Calculated properties

Compound & Space group & Case & Theory & Result \\
\hline
scandium(III) iodide & R$\bar{3}$ & ε$_{biax}$ = +1.5% in the (0001) plane & rVV10 & theoretical energy gap 1.79 eV \\
Ti$_6$PdSn$_2$ & P$\bar{6}$2m & - & r2SCAN+SOC & density of states within about 0.2 eV of the Fermi energy 0.887 states/eV per atom \\